Simulation summary

| Crystal | System | Theory | Remark | Result |
|---|---|---|---|---|
| gas-phase ion-pair formation e⁻ + Ti(NMe2)(OH)3 → Ti(OH)3⁻ + NMe2⁺ (rearranged) + e⁻ | - | CCSD(T)//ωB97X-D3(BJ) | not checked against measurements | 0 K thermochemical threshold energy 8.65 eV |
| near-interface oxygen vacancy in the a-Al2O3/SnO(001) stack | 7.6-Å depth into SnO relative to interface 2, bonded to 4 Sn atoms | TASK | one site in one model; shallow levels aren't counted | stable charge state for E_F from E_V to E_C in SnO 0.00 e |